| crystal | symmetry | theory | result |
|---|---|---|---|
| ordered In0.5Ga0.5B2 | Immm | MS2 | electronic density of states near the Fermi level (within about 0.2 eV) 0.179 states/eV per atom |
| In2Ga2NSb3 | P3m1 | LDA | electronic density of states near the Fermi level (within about 0.2 eV) 0.284 states/eV per atom |
| In2NBi | P4/nmm | AM05 | electronic density of states near the Fermi level (within about 0.2 eV) 0.423 states/eV per atom |
| HfZrTaSe6 | Cm | HISS | electronic density of states near the Fermi level (within about 0.2 eV) 0.241 states/eV per atom |
| Hf2Ti4AuSb | Pm | SG4 | electronic density of states near the Fermi level (within about 0.2 eV) 0.748 states/eV per atom |
| PtAuPb2 | R-3m | PBEsol | electronic density of states near the Fermi level (within about 0.2 eV) 0.431 states/eV per atom; Fermi velocity averaged over the Fermi surface 10.44 10⁵ m/s; energy per atom referenced to the P-3m1 structure 136.3 meV per atom |
| ScIr2Ga4 | R-3m | PBEsol | electronic density of states near the Fermi level (within about 0.2 eV) 0.458 states/eV per atom; modulus of rigidity (Hill average) 42.81 GPa; Hill Young's modulus E_H 117.5 GPa; C11 242.3 GPa; C12 149.9 GPa; C13 90.03 GPa |
| LaYAl2 | Fm-3m | LDA | electronic density of states near the Fermi level (within about 0.2 eV) 0.388 states/eV per atom |